Simulation summary

crystal & symmetry & case & method & remark & result \\
\hline
β-silicon nitride & - & Sr$_{Si}$ & HSE06 & a charge may not be stable & emission linewidth at 300 K for electron capture by the -1 charge state 0.74 eV \\
ZnInGaO4 & R3m & Re on Zn's site & HSE06 & - & emission linewidth at 300 K for electron capture by the +4 charge state 0.69 eV \\
GaAl$_{7}$N$_{8}$ & Cm & Fe$_{Al}$, alloy with ordered site occupancy, 2a crystallographic site with 4 adjacent nitrogen atoms, 1.90 Å away on average & DD-RSH-CAM & this method missed its lab check on levels & emission bandwidth at 300 K for hole capture by a center of charge -1 0.63 eV \\
1T-HfS2 & P-3m1 & Ta on Hf's site & HSE06 & a charge may not be stable; this method missed its lab check on levels & emission bandwidth at 300 K for hole capture by a center of charge 0 0.33 eV \\